Crystal & Case & Theory & Remark & Result \\
\hline
amorphous In-Ga oxide (In:Ga = 1:5) & H atom (nearest O at 0.994 and 2.52 Å; its O has Ga at 1.86 Å (which has 5 O), In at 2.14 Å (5 O)) at interstitial H (charge 0; as a hydroxyl; nearest metals Ga at 2.1 Å, Ga at 2.4 Å, In at 2.7 Å, Ga at 2.7 Å and Ga at 3.3 Å) & LAK on r²SCAN geometries & a learned potential made the glass; this form is never the stable one in HSE06 & atomic s spin population ρ_s in the PAW sphere -0.004 electrons \\
non-crystalline In–Ga–Zn oxide with [In]:[Ga]:[Zn] = 5:1:6 & In atom (neighbours O at 2.05, 2.13, 2.18, 2.20 and 2.27 Å; H at 2.09 Å; nearest metal Zn at 3.02 Å; 2.09 Å from the defect) at interstitial H (charge 0; as H on metal; nearest metals Zn at 1.8 Å, Zn at 1.9 Å, In at 2.1 Å, Zn at 2.1 Å and In at 3.2 Å) & LAK on r²SCAN geometries & a learned potential made the glass; the structure isn't a minimum in HSE06; this form is never the stable one in HSE06 & atomic s spin population ρ_s in the PAW sphere -0.003 electrons; p component of the local spin magnetization in the PAW sphere -0.002 electrons; d spin density integrated over the atom's PAW sphere 0.010 electrons \\